Crystal	Symmetry	Method	Remark	E_form [eV atom⁻¹]
Hf1 Pd10 Ta1	C2/m	PET-MAD-S 1.6 (machine-learned potential)	-	-0.54
Cd1 Ge1 Na2 Se4	I-4	rev-vdW-DF2	doubtful: it includes the strain energy of another functional's geometry	-0.68
Rh6 Sc1 Zr1	P4/mmm	HSE06	doubtful: it includes the strain energy of another functional's geometry	-0.83
Al2GaN3	R3	PBEsol	-	-1.17